{"formula": "reaction MoCp(CO)2(NO)* → MoCp(CO)(NO)* + CO* on Mo(321) precovered with 1.8 (Cp) per nm²", "case": "lateral cell area: 1.67 nm²", "xc": "harmonic transition-state theory on RPBE//rev-vdW-DF2", "remark": "an adsorbed state may be short-lived; may be too fast, as any rise to the separated fragments isn't counted", "log10 of the forward rate coefficient in s⁻¹ at 200 °C": 8.1, "log10 of the forward rate coefficient in s⁻¹ at 300 °C": 8.9, "log10 of the forward rate coefficient in s⁻¹ at 400 °C": 9.5}
{"formula": "ruthenium metal (Ru)", "sg": "P6₃/mmc", "case": "close-packed ledges of alternating A and B character on the (0001) surface plane, average of the two alternating single-layer steps on the unreconstructed stepped (0 1 -1 12) surface with 14.0 Å wide terraces", "xc": "LDA on rescaled PBEsol geometries", "remark": "the same calculation in r2SCAN+rVV10 missed its lab check; not converged with the slab's thickness or the k-mesh", "step formation energy E_step per unit cell along the step [meV]": 642, "formation energy per unit length of step edge [meV/Å]": 240.2}
{"formula": "clean (010) surface of orthorhombic NiSi (Pnma, b < a and b < c)", "case": "MoCl5 adsorbed, slab cell with a surface area of 1.13 nm²", "xc": "transition-state theory on r2SCAN+rVV10", "remark": "not checked against measurements; the slab has a lower form", "Arrhenius activation energy Ea,des for desorption of the intact molecule, T = 250 °C [eV]": 4.47, "log10 A (s⁻¹), molecular desorption, 250 °C": 18.9, "log10 of the molecular desorption rate constant in s⁻¹ at 150 °C": -34.3, "log10 of the molecular desorption rate constant in s⁻¹ at 250 °C": -24.1, "log10 of the molecular desorption rate constant in s⁻¹ at 350 °C": -17.2, "log10 of the molecular desorption rate constant in s⁻¹ at 450 °C": -12.3}
{"formula": "vitreous InGaZnO₄", "case": "reaction In-O + H2O → In-OH + H-O of one molecule with one In-O bond, one 2.12 Å bond, chosen for its low-lying saddle point, between the attacked In (bonded to 6 O) and the leaving O (bonded to 1 Zn and 2 In, at 116° and 138° to the bond)", "xc": "r2SCAN+rVV10", "remark": "not checked against measurements; a learned potential made the glass; other bonds change too; the search is unsure in glasses with a metal", "energy of the pre-reaction complex relative to the gas-phase molecule and the bare glass [eV]": -0.32}
{"formula": "iridium (Ir)", "sg": "Fm-3m", "case": "Al substituting for Ir at the unstable stacking fault for 1/6[11-2] slip on (111)", "xc": "RPBE on r2SCAN geometries", "remark": "not checked against measurements", "ΔE_seg (site adjacent to the fault plane, nearest position, negative = segregation favored) [eV]": -0.088, "segregation energy at the lowest-energy site near the fault (negative = bound) [eV]": -0.083}
{"formula": "NiAl(110) (clean surface)", "case": "Cl atom (in Cl3Si; bonded to Si; one of 2 alike) of reacted SiCl4 (split into Cl3Si (on Al and Ni) and Cl (on Al and Ni)), adsorbed at a surface density of 1.08 × 10¹⁴ per cm²", "xc": "RPBE ΔSCF on r2SCAN+rVV10 geometries", "remark": "not checked against measurements; other products may be lower", "BE(Cl 2p3/2) + Φ(adsorbate-free surface) − BE(Cl 2p3/2, Cl bonded to Si in SiCl₄ gas) [eV]": -2.88}
{"formula": "an isolated pair of neutral Rh and Ta atoms", "case": "lowest electronic state found, relative to the separate atoms", "xc": "scalar-relativistic r2SCAN", "remark": "not checked against measurements; lacks spin-orbit coupling, which matters here", "interaction energy at a separation of 1.8 Å [eV]": -2.754, "interaction energy at a separation of 2 Å [eV]": -4.582}
{"formula": "Cl⁻ production by DEA to gas-phase CHClBr with CHBr as the neutral fragment", "xc": "CCSD(T)//ωB97X-D3(BJ)", "remark": "not checked against measurements; a ground state's spin is unsure; spin-contaminated", "thermodynamic threshold (T = 0 K) [eV]": 0.06}
{"formula": "an O vacancy near the interface of amorphous HfO2 on amorphous In3GaZn2O8", "case": "2.9 Å into the amorphous In3GaZn2O8 from interface 1, total charge 0, reaction: the O vacancy + H2 → 2 H on its cations", "xc": "DFT (r2SCAN)", "remark": "one path at one site in one model; the reactants have a lower arrangement; only H's modes are counted; not checked against measurements", "ZPE correction to the forward barrier (H) [eV]": -0.124, "ZPE correction to the forward barrier (D) [eV]": -0.088, "change in reverse barrier height due to zero-point energy, H case [eV]": -0.074, "zero-point energy correction to the reverse barrier for deuterium [eV]": -0.052, "ZPE(final state) − ZPE(initial state), H isotope [eV]": -0.050, "ZPE correction to the reaction energy (D) [eV]": -0.036}
{"formula": "aqueous-phase scission of the silicon–oxygen bond in Si(OSiH₃)₂Cl-OSiH₃ (a molecular model for SiO₂) by the HF₂⁻ ion", "case": "plus 3 explicit H2O, etchant conc. 1 M, proceeding associatively", "xc": "LC-ωPBE-D3(BJ)/SMD//B3LYP-D4", "remark": "this method missed its lab check", "ΔG‡ at 25 °C (maximum rise in G from the reactants or any prior minimum) [kJ/mol]": 53.5, "lg(k/s⁻¹) per bond from Eyring theory at 25 °C and c(etchant) = 1 mol/L": 3.4}
{"formula": "Cl-terminated Si₀.₅Ge₀.₅(100)-(2×1) with one Cl per dimer atom", "case": "etch step (*Ge)SiCl3 + HCl(g) → *GeH + SiCl4(g) (HCl breaking the last Si-Ge back bond; once the site has reacted with 2 HCl), Si center with bond distances of 2.03, 2.03 and 2.04 Å to Cl and 2.43 Å to Ge before reaction, 2.43 Å bond cleaved, 1.22 nm² simulation cell", "xc": "r2SCAN+rVV10", "remark": "includes the strain of a crowded layer; may include the relief of strain in an etched pit; one random arrangement of the alloy; other bonds change too", "change in perpendicular dipole moment per cell from the starting surface to the end of the step (positive towards the vacuum, any evolved gas removed) [e Å]": -0.02}
{"formula": "one H atom on free-standing monolayer h-BN with a four-atom hole (one N and its three neighbours) whose 6 rim atoms are replaced by O", "case": "transition-state structure for through-plane transport", "xc": "RPBE-D3(0) on r2SCAN+rVV10 geometries", "magnetic moment from the integrated net spin density [Bohr magnetons]": 1}
{"formula": "bare W(110)", "case": "ordered monolayer of the alcohol C8H18O (R-OH → RO* + ½ H2, R = octyl), 4.04 molecules per nm², 2 per cell", "xc": "rev-vdW-DF2", "remark": "not checked against measurements", "ΔE_rxn per molecule (vs uncoated surface + gas, negative if favourable) [eV]": -2.16, "area-normalized reaction energy with respect to the uncoated substrate and the vapor (negative values favorable) [eV/nm²]": -8.7, "work function Φ of the uncoated substrate [eV]": 5.07}
{"formula": "rock-salt TiC", "sg": "Fm-3m", "case": "He migration by the interstitial mechanism, path: the lowest for long-range travel", "xc": "DFT (PBEsol)", "remark": "not checked against measurements", "Em(ΔV/V0 = -1.5%, hydrostatic strain) [eV]": 0.410, "Em(ΔV/V0 = +1.5%, hydrostatic strain) [eV]": 0.357, "lowest migration barrier over all orientations under -2% biaxial strain in the (001) plane [eV]": 0.315, "migration energy at -1% strain under uniaxial stress along [100], most favorable orientation [eV]": 0.298, "migration energy at +1% strain under uniaxial stress along [100], most favorable orientation [eV]": 0.322}
{"formula": "polar orthorhombic (Pca21) ZrO2 with Y on 6.25% of the cation sites and compensating vacancies on 1.56% of the O sites", "case": "(001) film at +3% biaxial strain, one quasi-random Zr30Y2O63 cell", "xc": "r2SCAN+rVV10", "volume/cation [Å³]": 35.74, "mean displacement of the anions along the polar axis from the cubic fluorite positions [angstrom]": 0.227, "mean in-plane stress (tensile positive) [GPa]": 10.5}
{"formula": "ligand exchange in water ([Au(H₂O)₂]⁺ + CH₂N₅⁻ ⇄ [Au(CH₂N₅)(H₂O)] + H₂O)", "case": "ligand, in any protonation state: 5-aminotetrazolate", "xc": "ωB97M-V/SMD//B3LYP-D4 with 12 explicit outer waters plus a DLPNO-CCSD(T) correction found without them", "remark": "the same calculation in ωB97M-V/SMD missed its lab check; the method's mean absolute error on like measurements is 2.3 log units", "binding constant expressed as log10 K at 25 °C": 15.4}
{"formula": "aminated monoclinic HfO2(001), with 3.8 bridging NH2 and 3.8 bridging OH per nm², after replacing 3.8 NH2 per nm² by Br", "case": "A = 1.05 nm² per surface cell", "xc": "HSE06//r2SCAN+rVV10", "remark": "the starting surface has a lower form", "valence band maximum of the slab relative to vacuum [eV]": -7.92, "E_CBM − E_vac of the slab [eV]": -3.05}
{"formula": "rock-salt scandium monoselenide", "case": "r2SCAN-optimized geometry", "xc": "DFT (r2SCAN)", "remark": "the lattice has imaginary phonons at 295 K in one or more functionals", "ballistic-limit conductance per cross-sectional area, current crossing the (001) plane [×10¹⁵ S/m²]": 0.712, "ballistic-limit conductance per cross-sectional area, current crossing the (110) plane [×10¹⁵ S/m²]": 0.793, "ballistic-limit conductance per cross-sectional area, current crossing the (111) plane [×10¹⁵ S/m²]": 0.831}
{"formula": "wurtzite AlN containing 8.33 at.% erbium relative to total cations", "case": "no applied stress, one quasirandom Al₄₄Er₄N₄₈ supercell, lowest-energy route found for polarity inversion of 48 f.u., path unconstrained", "xc": "HSE06 on r2SCAN+rVV10 geometries", "remark": "not checked against measurements", "ferroelectric switching barrier [meV per formula unit]": 70.8}
{"formula": "SiCl adlayer on the Ni-terminated δ-Ni₂Si(100) surface (lattice parameters b < a < c)", "case": "lateral cell area: 1.05 nm²", "xc": "optB88-vdW//rev-vdW-DF2", "remark": "not checked against measurements; the surface itself rearranges; at best metastable in rev-vdW-DF2", "E_f/adsorbate (mean) at 12.4 per nm², gas references SiH₄, HCl and H₂ [eV]": -0.95}
{"formula": "Si(100)-(2×1), with one Cl on each dimer atom", "case": "reaction GeH4 → GeH3* + H* (opening one of the surface's Si-Si bonds), 1.18 nm² cell, gas at 10 Pa", "xc": "transition-state theory on rev-vdW-DF2//r2SCAN+rVV10", "remark": "this method missed its lab check on sticking probabilities; an approximate top, which may be no true saddle", "log10 of the first-order rate constant for reaction of the adsorbed species, in s⁻¹, at 250 °C": -7.4}
{"formula": "monoclinic (P21/c) ZrO2 with Ce on 6.25% of the cation sites, with the dopants filling adjacent cation planes in turn, normal to the polar phase's c axis", "case": "stress-free, Zr30Ce2O64 cell", "xc": "hybrid DFT (HSE06)", "remark": "not checked against measurements", "shortest lattice parameter of the pseudocubic cell [angstrom]": 5.177, "median of the three pseudocubic lattice parameters [angstrom]": 5.212, "pseudocubic long-axis length [angstrom]": 5.355}
{"formula": "Ta(NMe2)5 adsorbed on bare Co(0001)", "case": "coverage 0.68 per nm², intact", "xc": "r2SCAN+rVV10", "remark": "this method missed its lab check", "E_ads (negative for stable adsorption) [eV]": -1.31}
{"formula": "hydroxylated (101) surface of α-cristobalite SiO₂, 4.9 OH nm⁻², all single silanols", "case": "reaction O-Zr(NMe2)3* + H2O + H2O → O-Zr(NMe2)2(OH)* + HNMe2 + H2O (co-reactant's ligand exchange; following O-H* + Zr(NMe2)4 → O-Zr(NMe2)3* + HNMe2; the grafted Zr is bonded to one O and one OH of the surface), lateral cell area of 1.63 nm²", "xc": "transition-state theory on r2SCAN+rVV10", "remark": "this method missed its lab check on barriers; a barrierless path may exist; the products lie above the transition state", "log10 k_ads→TS (k in s⁻¹) at 100 °C": 11.3, "log10 k_ads→TS (k in s⁻¹) at 200 °C": 11.5, "log10 k_ads→TS (k in s⁻¹) at 300 °C": 11.6, "log10 k_ads→TS (k in s⁻¹) at 400 °C": 11.7}
{"formula": "bare Cu(111) slab", "case": "reaction [C6H6N]* + TaCl5 → Cl* + [C6H6N]TaCl4 at a full inhibitor layer of aniline (bound by aniline → C6H6N* + ½ H2; 5.4 per nm²), less one molecule per cell,, supercell area 1.48 nm², p_gas = 10 Pa", "xc": "transition-state theory on optB88-vdW//r2SCAN+rVV10", "remark": "not checked against measurements; a higher saddle may lie on the way; a lower path may exist; an unconfirmed saddle; with estimated vibrations", "log₁₀ of the net reaction rate per surface site (s⁻¹) at 250 °C, side reactions ignored": -18.8, "log₁₀ of the net reaction rate per surface site (s⁻¹) at 400 °C, side reactions ignored": -14.6, "log₁₀ of the net reaction rate per surface site (s⁻¹) at 550 °C, side reactions ignored": -12.0}
{"formula": "amorphous form of HfOF₂", "case": "reaction Hf* + 4 F* + 3 Al(CH3)3(g) → Hf vacancy + HfF(CH3)3(g) + 3 AlF(CH3)2(g) at a top Hf atom (originally bonded to 6 F), A = 1.39 nm² per surface cell", "xc": "HSE06-D3(BJ)//r2SCAN+rVV10", "remark": "r2SCAN+rVV10 missed its lab check on which materials etch; one site of one small amorphous model", "overall reaction energy, normalised to the number of atoms removed [eV]": 3.28}
{"formula": "hafnium zirconate (HfZrO₄)", "sg": "Pc", "case": "C on the O site adjacent to Mg on the Hf site, ferroelectric orthorhombic phase with alternating (001) planes of Hf and Zr, q = +2, at the O site neighboring 2 Hf at 2.04–2.13 Å and 1 Zr at 2.17 Å", "xc": "DFT (r2SCAN)", "remark": "such values missed their lab check", "initial-state ΔBE(O 1s) vs. defect-free crystal (single atom at r = 4.1 Å from defect center) [eV]": 0.50, "initial-state ΔBE(O 1s) vs. defect-free crystal (single atom at r = 4.9 Å from defect center) [eV]": 0.50, "initial-state ΔBE(O 1s) vs. defect-free crystal (single atom at r = 5.1 Å from defect center) [eV]": 0.47, "initial-state ΔBE(O 1s) vs. defect-free crystal (single atom at r = 5.7 Å from defect center) [eV]": 0.44}
{"formula": "dissociation of adsorbed MoO(NH₃)Cl₄ into adsorbed MoO(NH₂)Cl₄ and H on Mo/N-terminated β-Mo₂N(001)", "xc": "harmonic transition-state theory on rev-vdW-DF2", "remark": "this method missed its lab check on barriers; a much lower path may exist", "log10 of the forward rate coefficient in s⁻¹ at 200 °C": -9.1, "log10 of the forward rate coefficient in s⁻¹ at 300 °C": -5.6, "log10 of the forward rate coefficient in s⁻¹ at 400 °C": -3.1, "log10 of the reverse rate constant in s⁻¹ at 300 °C, per site at unit coverages": -5.5}
{"formula": "wet chemical oxidation of the Si-Si bond of Si(SiH₃)₂(OH)-SiH₃ (Si cluster model) with aqueous H₂O₂", "case": "etchant conc. 1 M, 2 added explicit waters, alternate to the lowest path located, single-step oxidation mechanism", "xc": "DLPNO-CCSD(T)/CBS//B3LYP-D4 plus ωB97M-V/SMD solvation", "remark": "this method missed its lab check", "ΔG‡ at 25 °C (maximum rise in G from the reactants or any prior minimum) [kJ/mol]": 112.5}
{"formula": "YPt2Sn", "sg": "P63/mmc", "case": "r2SCAN structure", "xc": "r2SCAN with spin–orbit coupling + Boltzmann transport with a constant mean free path", "remark": "not checked against measurements", "[ρ(B) − ρ(0)]/ρ(0) (orbital, B ⊥ J, mean of three axes, Bλ = 100 T nm) [%]": 1.2, "[ρ(B) − ρ(0)]/ρ(0) (orbital, B ⊥ J, mean of three axes, Bλ = 1000 T nm) [%]": 42, "orbital Δρ∥/ρ0 averaged over three axes at Bℓ = 100 T·nm [%]": 0.73, "orbital Δρ∥/ρ0 averaged over three axes at Bℓ = 1000 T·nm [%]": 23}
{"formula": "O vacancy holding two H in amorphous In-Ga oxide (In:Ga = 1:2)", "case": "EF = EC, with ½O₂ and ½H₂ as reference states", "xc": "hybrid DFT (HSE06)", "remark": "a learned potential made the glass; not checked against measurements", "std. dev. of formation energy over sites, q = +2 [eV]": 0.34, "std. dev. of formation energy over sites, q = 0 [eV]": 0.40}
{"formula": "a-Si₃N₄ with 4.3 NH₂/nm² and 4.3 NH/nm²", "case": "reaction APTES → SiC9H23NO3* (in which the surface's N-Si bond parts; APTES = (3-aminopropyl)triethoxysilane), supercell area 1.16 nm², p_gas = 10 Pa", "xc": "transition-state theory on ωB97M-V//r2SCAN+rVV10", "remark": "r2SCAN+rVV10 missed its lab check on sticking probabilities; crowded by its periodic images; its edge-sharing tetrahedra may be unusually reactive; one patch of a glass that a learned potential made; other bonds change too; the product can fall back, so it assumes a further step that takes 1 s; the slab has a lower form; with estimated vibrations", "log₁₀ of the net reaction rate per surface site (s⁻¹) at 150 °C, side reactions ignored": -4.6, "log₁₀ of the net reaction rate per surface site (s⁻¹) at 250 °C, side reactions ignored": -4.1, "log₁₀ of the net reaction rate per surface site (s⁻¹) at 350 °C, side reactions ignored": -3.9, "log₁₀ of the net reaction rate per surface site (s⁻¹) at 450 °C, side reactions ignored": -4.9}